DFT results

non-crystalline In–Ga–Zn oxide with [In]:[Ga]:[Zn] = 1:3:6, Zn atom (bonded to 4 O; to 5 O without the defect; 3.28 Å from the defect) at an O vacancy with one H 2.3 Å away (charge -1; as H on metal; the missing O was bonded to 1 Ga and 3 Zn; the metals nearest to the vacant site are Ga at 1.5 Å, Zn at 1.7 Å, Zn at 1.7 Å, Zn at 2.6 Å and In at 3.4 Å) / r²SCAN (remark: not checked against measurements; a learned potential made the glass; metals trap two of the electrons, and in HSE06 such forms are almost never as stable as charge +1; without the cell's charged background, about 0.2 eV higher per unit of positive charge; with the core hole its sign may differ) / initial-state contribution to the Zn 1s binding energy shift from the average over Zn atoms in the defect-free film 0.14 eV / Zn 1s binding energy shift in the initial-state approximation, relative to the same atom without the defect 0.23 eV
amorphous Ga-Zn oxide (Ga:Zn = 2:1), Zn atom (bonded to 4 O; 3.63 Å from the defect) at an O vacancy holding one H (charge +1; as H on metal; the missing O was bonded to 2 Ga and 1 Zn; nearest metals Ga at 1.8 Å, Zn at 2.1 Å, Ga at 2.7 Å, Ga at 3.6 Å and Ga at 3.6 Å) / r²SCAN (remark: not checked against measurements; a learned potential made the glass; without the cell's charged background, about 0.2 eV higher per unit of positive charge; with the core hole its sign may differ) / initial-state contribution to the Zn 1s binding energy shift from the average over Zn atoms in the defect-free film -0.28 eV / Zn 1s binding energy shift in the initial-state approximation, relative to the same atom without the defect 0.10 eV
low-density non-crystalline InGaZnO4 (mass density 5.24 g/cm³), Zn atom (bonded to 5 O; 3.42 Å from the defect) at interstitial H (charge +1; as a hydroxyl; nearest metals Ga at 2.4 Å, In at 2.6 Å, Zn at 2.7 Å, Ga at 2.9 Å and Zn at 3.4 Å) / r²SCAN (remark: not checked against measurements; a learned potential made the glass; without the cell's charged background, about 0.2 eV higher per unit of positive charge; with the core hole its sign may differ) / initial-state contribution to the Zn 1s binding energy shift from the average over Zn atoms in the defect-free film -0.23 eV / Zn 1s binding energy shift in the initial-state approximation, relative to the same atom without the defect -0.03 eV
non-crystalline In-Zn oxide of metal composition In:Zn = 1:3, Zn atom (bonded to 4 O; 3.72 Å from the defect) at an O vacancy holding one H (charge -1; as H on metal; the missing O was bonded to 2 In and 1 Zn; nearest metals Zn at 1.9 Å, In at 2.1 Å, In at 2.2 Å, Zn at 2.6 Å and Zn at 2.9 Å) / r²SCAN (remark: not checked against measurements; a learned potential made the glass; it may ionize in a larger cell; metals trap two of the electrons, and in HSE06 such forms are almost never as stable as charge +1; without the cell's charged background, about 0.2 eV higher per unit of positive charge; with the core hole its sign may differ) / initial-state contribution to the Zn 1s binding energy shift from the average over Zn atoms in the defect-free film 0.22 eV / Zn 1s binding energy shift in the initial-state approximation, relative to the same atom without the defect -0.08 eV
non-crystalline In-Zn oxide of metal composition In:Zn = 1:5, Zn atom (bonded to 4 O; 3.78 Å from the defect) at an O vacancy (charge +2; the missing O was bonded to 4 Zn; nearest metals Zn at 1.9 Å, Zn at 1.9 Å, Zn at 2.1 Å, Zn at 2.3 Å and Zn at 3.4 Å) / r²SCAN (remark: not checked against measurements; a learned potential made the glass; includes a lasting rearrangement of the glass; without the cell's charged background, about 0.2 eV higher per unit of positive charge; with the core hole its sign may differ) / initial-state contribution to the Zn 1s binding energy shift from the average over Zn atoms in the defect-free film 0.41 eV / Zn 1s binding energy shift in the initial-state approximation, relative to the same atom without the defect 0.29 eV
non-crystalline Ga-Zn oxide of metal composition Ga:Zn = 1:2, Zn atom (bonded to 4 O; 3.27 Å from the defect) at an O vacancy with one H 3.9 Å away (charge -1; as H on metal; the missing O was bonded to 4 Zn; the metals nearest to the vacant site are Zn at 1.6 Å, Zn at 1.8 Å, Zn at 1.9 Å, Zn at 2.1 Å and Zn at 2.9 Å) / r²SCAN (remark: not checked against measurements; a learned potential made the glass; it may ionize in a larger cell; metals trap two of the electrons, and in HSE06 such forms are almost never as stable as charge +1; without the cell's charged background, about 0.2 eV higher per unit of positive charge; with the core hole its sign may differ) / initial-state contribution to the Zn 1s binding energy shift from the average over Zn atoms in the defect-free film -0.65 eV / Zn 1s binding energy shift in the initial-state approximation, relative to the same atom without the defect -0.34 eV
non-crystalline In-Zn oxide of metal composition In:Zn = 1:2, Zn atom (bonded to 4 O; 2.56 Å from the defect) at an O vacancy holding one H (charge -1; as H on metal; the missing O was bonded to 2 In and 2 Zn; nearest metals In at 1.9 Å, Zn at 2.1 Å, Zn at 2.1 Å, In at 2.2 Å and Zn at 3.5 Å) / r²SCAN (remark: not checked against measurements; a learned potential made the glass; it may ionize in a larger cell; metals trap two of the electrons, and in HSE06 such forms are almost never as stable as charge +1; without the cell's charged background, about 0.2 eV higher per unit of positive charge; with the core hole its sign may differ) / initial-state contribution to the Zn 1s binding energy shift from the average over Zn atoms in the defect-free film -0.15 eV / Zn 1s binding energy shift in the initial-state approximation, relative to the same atom without the defect -0.01 eV
amorphous In-Ga-Zn oxide (In:Ga:Zn = 5:1:6), Zn atom (bonded to 4 O; 3.63 Å from the defect) at an O vacancy (charge +2; the missing O was bonded to 2 In and 2 Zn; nearest metals In at 2.2 Å, Zn at 2.5 Å, Zn at 2.5 Å, Zn at 2.9 Å and Zn at 3.2 Å) / r²SCAN (remark: not checked against measurements; a learned potential made the glass; includes a lasting rearrangement of the glass; without the cell's charged background, about 0.2 eV higher per unit of positive charge; with the core hole its sign may differ) / initial-state contribution to the Zn 1s binding energy shift from the average over Zn atoms in the defect-free film 0.31 eV / Zn 1s binding energy shift in the initial-state approximation, relative to the same atom without the defect 0.22 eV
amorphous Ga-Zn oxide (Ga:Zn = 1:5), Zn atom (neighbours O at 1.92, 1.94, 1.96 and 2.05 Å; nearest metal Ga at 2.73 Å), defect-free, quenched sample 6 / r²SCAN (remark: not checked against measurements; a learned potential made the glass) / initial-state contribution to the Zn 1s binding energy shift from the average over Zn atoms in the defect-free film 0.15 eV
amorphous In-Ga-Zn oxide (In:Ga:Zn = 2:1:3), Zn atom (bonded to 3 O; 3.63 Å from the defect) at interstitial H (charge +1; as a hydroxyl; nearest metals Ga at 2.4 Å, In at 2.5 Å, Zn at 2.6 Å, Zn at 2.7 Å and In at 3.2 Å) / r²SCAN (remark: not checked against measurements; a learned potential made the glass; includes a lasting rearrangement of the glass; without the cell's charged background, about 0.2 eV higher per unit of positive charge; with the core hole its sign may differ) / initial-state contribution to the Zn 1s binding energy shift from the average over Zn atoms in the defect-free film 1.00 eV / Zn 1s binding energy shift in the initial-state approximation, relative to the same atom without the defect 0.01 eV
amorphous Ga-Zn oxide (Ga:Zn = 1:1), Zn atom (bonded to 4 O; 3.07 Å from the defect) at interstitial H (charge +1; as a hydroxyl; nearest metals Ga at 2.4 Å, Ga at 2.5 Å, Ga at 2.6 Å, Zn at 2.9 Å and Zn at 3.1 Å) / r²SCAN (remark: not checked against measurements; a learned potential made the glass; includes a lasting rearrangement of the glass; without the cell's charged background, about 0.2 eV higher per unit of positive charge; with the core hole its sign may differ) / initial-state contribution to the Zn 1s binding energy shift from the average over Zn atoms in the defect-free film -0.19 eV / Zn 1s binding energy shift in the initial-state approximation, relative to the same atom without the defect -0.10 eV
non-crystalline In–Ga–Zn oxide with [In]:[Ga]:[Zn] = 1:1:2, Zn atom (bonded to 4 O; 3.07 Å from the defect) at interstitial H (charge +1; as a hydroxyl; nearest metals Zn at 2.5 Å, Zn at 2.5 Å, In at 2.7 Å, In at 2.7 Å and In at 2.7 Å) / r²SCAN (remark: not checked against measurements; a learned potential made the glass; includes a lasting rearrangement of the glass; without the cell's charged background, about 0.2 eV higher per unit of positive charge; with the core hole its sign may differ) / initial-state contribution to the Zn 1s binding energy shift from the average over Zn atoms in the defect-free film 0.06 eV / Zn 1s binding energy shift in the initial-state approximation, relative to the same atom without the defect 0.28 eV
non-crystalline In–Ga–Zn oxide with [In]:[Ga]:[Zn] = 1:3:2, Zn atom (bonded to 4 O; 3.75 Å from the defect) at interstitial H (charge +1; as a hydroxyl; nearest metals Ga at 2.3 Å, Ga at 2.4 Å, Zn at 2.5 Å, Zn at 2.9 Å and Ga at 3.1 Å) / r²SCAN (remark: not checked against measurements; a learned potential made the glass; includes a lasting rearrangement of the glass; without the cell's charged background, about 0.2 eV higher per unit of positive charge; with the core hole its sign may differ) / initial-state contribution to the Zn 1s binding energy shift from the average over Zn atoms in the defect-free film 0.62 eV / Zn 1s binding energy shift in the initial-state approximation, relative to the same atom without the defect -0.04 eV